Q: What does r²SCAN give for orthorhombic Ga2PdZr in Cmcm, #63?
A: The quadrupole coupling size (Pd) is 77.1 MHz, the highest NQR line (Pd) is 22.9 MHz, the field gradient Vzz (Ga) is 3.47 ×10²¹ V/m², the field gradient's asymmetry (Ga) is 0.44, the quadrupole coupling size (Ga) is 14.4 MHz and the highest NQR line (Ga) is 7.41 MHz.